[HSE06 on r2SCAN geometries] a-InGaZnO4 at a low density of 4.75 g/cm³, O atom (bonded to 2 In and 2 Zn; 3.62 Å from the defect) at interstitial H (charge -1; as a hydroxyl; nearest metals Zn at 2.6 Å, In at 2.8 Å, In at 2.8 Å, Zn at 2.9 Å and Zn at 3.1 Å) (remark: such values missed their lab check; a learned potential made the glass; it may ionize in a larger cell; metals trap two of the electrons, and in HSE06 such forms are almost never as stable as charge +1): electric quadrupole coupling constant C_Q of the O-17 nucleus = 3.74 MHz